Simulation summary

With LAK, we obtain for ordered Sn0.5Ge0.5 in P6_3/mmc (remark: doubtful: it includes the strain energy of another functional's geometry) an energy per atom referenced to the F222 structure of -8.190 meV per atom. Calculations on PbSn in Pm-3m with PBEsol (remark: doubtful) yield an energy per atom referenced to the F222 structure of -19.52 meV per atom.